First-principles data

Mo3VSe4Te4 in Cm, +1% strain along the [100] axis, no transverse cell relaxation; rev-vdW-DF2; density of states within about 0.4 eV of the Fermi level 0.494 states/eV per atom; energy relative to the unstrained cell 0.259 meV/atom; uniaxial stress, positive in tension 0.386 GPa
Ge8Si7C in Cm, -2.4% uniaxial strain along [001], other dimensions held; PBE+D3; density of states within about 0.4 eV of the Fermi level 0.081 states/eV per atom
T2-Mo5B2Si, at 5 GPa; GGA-PBEsol; density of states within about 0.4 eV of the Fermi level 0.608 states/eV per atom
Fe2CrO4 (chromium ferrite) in Imma; vdW-DF-cx; density of states within about 0.4 eV of the Fermi level 0.635 states/eV per atom; spin polarisation near the Fermi level -14.95 %; largest spin moment on one atom 3.542 μB
MnFe2CoNi8 in Pmm2, uniaxial strain ε = +2.4% along [010]; PW91; density of states within about 0.4 eV of the Fermi level 0.839 states/eV per atom; spin polarisation near the Fermi level -35.52 %; largest spin moment on one atom 3.268 μB
TiMo3Co8 in P-4m2; GGA-PBE; density of states within about 0.4 eV of the Fermi level 1.569 states/eV per atom; spin polarisation near the Fermi level -12.84 %; largest spin moment on one atom 0.566 μB
Mo3ReS8 in Pmm2, -1.6% isotropic strain within the (010) plane; rev-vdW-DF2; density of states within about 0.4 eV of the Fermi level 0.236 states/eV per atom; energy relative to the unstrained cell 6.854 meV/atom; mean in-plane stress, positive in tension -3.845 GPa
HfV2TiO8 in Cmm2, cell parameters taken from HfNb2TiO8; PW91; density of states within about 0.4 eV of the Fermi level 0.403 states/eV per atom; spin polarisation near the Fermi level 97.73 %; largest spin moment on one atom 0.985 μB
Co5Ni3SiGe3 in P3m1, at 8 GPa; GGA-PBEsol; density of states within about 0.4 eV of the Fermi level 0.803 states/eV per atom; spin polarisation near the Fermi level -7.52 %; largest spin moment on one atom 0.332 μB
Pt3In2 in P63/mmc; GGA-PBEsol (remark: doubtful); density of states within about 0.4 eV of the Fermi level 0.208 states/eV per atom
ZrHfSi2 in Pm, on the lattice of ZrTiSi2; rSCAN; density of states within about 0.4 eV of the Fermi level 0.240 states/eV per atom
Fe (iron) in Im-3m, non-spin-polarized; GGA-PBEsol; density of states within about 0.4 eV of the Fermi level 2.801 states/eV per atom
GaB5N3P3 in P3m1; rev-vdW-DF2 (remark: doubtful: the k-mesh, or the interpolation on it, may be too coarse); density of states within about 0.4 eV of the Fermi level 0.101 states/eV per atom
RuW2NbO8 in Cmmm; GGA-PBE (remark: doubtful); density of states within about 0.4 eV of the Fermi level 0.314 states/eV per atom
MgCdCu4O6 in Cm; GGA-PBE (remark: doubtful); density of states within about 0.4 eV of the Fermi level 0.855 states/eV per atom; spin polarisation near the Fermi level -20.18 %
WMo2VSe8 in P-6m2, +1% isotropic strain within the (0001) plane; r2SCAN+rVV10; density of states within about 0.4 eV of the Fermi level 0.117 states/eV per atom; spin polarisation near the Fermi level -19.01 %; largest spin moment on one atom 1.096 μB
zincblende chromium antimonide; AM05; density of states within about 0.4 eV of the Fermi level 0.469 states/eV per atom; spin polarisation near the Fermi level 97.74 %; largest spin moment on one atom 3.434 μB [experiment: CrSb (P63/mmc): ordered moment 2.7 μB (for Cr, 298 K, neutron diffraction)]
NbVN2 in P-6, -3% biaxial strain in the (0001) plane; GGA-PBEsol; density of states within about 0.4 eV of the Fermi level 0.145 states/eV per atom; energy relative to the unstrained cell 44.51 meV/atom; mean in-plane stress, positive in tension -26.25 GPa
Ta5NbN6 in Cm; GGA-PBEsol (remark: doubtful); density of states within about 0.4 eV of the Fermi level 0.119 states/eV per atom
Ta5N6 in P63/mcm, +2% isotropic strain within the (0001) plane; GGA-PBE (remark: doubtful); density of states within about 0.4 eV of the Fermi level 0.287 states/eV per atom
HfZrTa2O8 in Pm, uniaxial strain ε = -3% along [100]; GGA-PBEsol; density of states within about 0.4 eV of the Fermi level 0.378 states/eV per atom; energy relative to the unstrained cell 6.622 meV/atom; uniaxial stress, positive in tension -6.601 GPa
AuNiSn2 in R3; LDA; density of states within about 0.4 eV of the Fermi level 0.489 states/eV per atom
W6AlSiC4 in P-6m2, uniaxial strain ε = -1% along [1-100]; r²SCAN; density of states within about 0.4 eV of the Fermi level 0.593 states/eV per atom
Nb5MoC3N3 in P3m1, +0.75% biaxial strain in the (0001) plane; GGA-PBE; density of states within about 0.4 eV of the Fermi level 0.456 states/eV per atom; energy relative to the unstrained cell 2.306 meV/atom; mean in-plane stress, positive in tension 4.632 GPa
Ti3Mo3Al2C4 in P-3m1, at 8 GPa; r²SCAN (remark: doubtful: the average over energy may be far from the value at the Fermi level itself, and can even change the other way); density of states within about 0.4 eV of the Fermi level 0.413 states/eV per atom
MgMn4O8 in R-3m; WC; density of states within about 0.4 eV of the Fermi level 0.377 states/eV per atom; spin polarisation near the Fermi level -90.23 %; largest spin moment on one atom 2.386 μB
MoB4 (molybdenum tetraboride) in Pnnm, cell parameters taken from CrB4; r²SCAN; density of states within about 0.4 eV of the Fermi level 0.067 states/eV per atom
ScRh6C2S2 in Pm, +2% isotropic strain within the (100) plane; GGA-PBEsol; density of states within about 0.4 eV of the Fermi level 0.575 states/eV per atom; energy relative to the unstrained cell 4.313 meV/atom; mean in-plane stress, positive in tension 2.459 GPa
TaW2Mo2C5 in P3m1, P3m1 order with 17% unlike pairs; GGA-PBEsol; density of states within about 0.4 eV of the Fermi level 0.290 states/eV per atom; energy relative to the P3m1 order with 7% unlike pairs 0.057 meV/atom
MoOSe in P213; r²SCAN; density of states within about 0.4 eV of the Fermi level 0.876 states/eV per atom
Zr4Co2In5 in P2/m; GGA-PBEsol; density of states within about 0.4 eV of the Fermi level 0.545 states/eV per atom
Zr3VO8 in Pm-3m; PBE+U; density of states within about 0.4 eV of the Fermi level 0.272 states/eV per atom; spin polarisation near the Fermi level 76.07 %; largest spin moment on one atom 1.287 μB